First-principles data

r²SCAN run on GaAlN2 [Pmc21] finished: flatness of the equilibrium crystal habit = 1.06, weighted surface energy γ̄ (Wulff shape) = 2.365 J/m^2, formation energy at a particle size of 5 nm = -0.926 eV/atom
r²SCAN+rVV10 run on wurtzite GaAs [P63mc] finished: flatness of the equilibrium crystal habit = 1, percentage of total facet area from the dominant form in the equilibrium morphology = 41 %, weighted surface energy γ̄ (Wulff shape) = 0.83 J/m^2; vs measured: GaAs (F-43m): surface energy = 0.87 J/m² ((110) face, fracture energy, fracture experiments)